Computed values

When a C substitutional on Al adjacent to a Zn substitutional on Al in α-alumina (R-3c, #167) (charge +2, spin 1, about C1 symmetry, nucleus: C with 3 O at 1.28 to 1.30 Å, part of the defect, 2.81 Å from the atom with the most spin) is calculated with HSE06, the isotropic ¹³C hyperfine coupling a is -0.05 MHz, the axial ¹³C hyperfine coupling b (A∥ = a + 2b) is 0.53 MHz and the net spin on the atom (in its Voronoi cell) is 0.001 electrons.

We ran DD-PBE0 on HSE06 geometries on substitutional N adjacent to substitutional Si in C (carbon) (Fd-3m, #227) (charge 0, spin 1/2, about Cs symmetry, nucleus: C with 3 C at 1.48 to 1.49 Å, with the most spin) and found that its isotropic ¹³C hyperfine coupling a is 171 MHz, its axial ¹³C hyperfine coupling b (A∥ = a + 2b) is 68.1 MHz and its net spin on the atom (in its Voronoi cell) is 0.569 electrons.

When a Co substitutional on Si in zinc-blende silicon carbide (3C polytype, charge -1, spin 2, about D2d symmetry, nucleus: C with 4 Si at 1.88 to 1.90 Å, 4.76 Å from the atom with the most spin, mean of 4 alike) is calculated with r²SCAN on HSE06 geometries (remark: in a test radical the isotropic part was over 25% off the all-electron value), the isotropic ¹³C hyperfine coupling a is 3.81 MHz and the axial ¹³C hyperfine coupling b (A∥ = a + 2b) is 0.70 MHz.

We ran r²SCAN on HSE06 geometries on a C substitutional on O adjacent to a Ta substitutional on Hf in monoclinic hafnium oxide (P2_1/c, #14) (charge +2, spin 1/2, on the O site with 3 Hf at a mean 2.08 Å, about C1 symmetry, nucleus: C with 1 O at 1.44 Å, 1 Ta at 2.05 Å and 1 Hf at 2.28 Å, part of the defect and with the most spin) (remark: in a test radical the isotropic part was over 25% off the all-electron value) and found that its isotropic ¹³C hyperfine coupling a is 151 MHz and its axial ¹³C hyperfine coupling b (A∥ = a + 2b) is 64.3 MHz.

We ran HSE06 on a C substitutional on N adjacent to a Li substitutional on Al in AlN (aluminum nitride) (charge 0, spin 1/2, about Cs symmetry, nucleus: C with 1 N at 1.55 Å and 4 Al at 1.90 to 2.27 Å, part of the defect and with the most spin) (remark: this charge is never the stable one) and found that its isotropic ¹³C hyperfine coupling a is 48.9 MHz, its axial ¹³C hyperfine coupling b (A∥ = a + 2b) is 55.2 MHz, its net spin on the atom (in its Voronoi cell) is 0.589 electrons, its net s spin on the atom (in its PAW sphere) is 0.018 electrons and its net p spin on the atom (in its PAW sphere) is 0.299 electrons.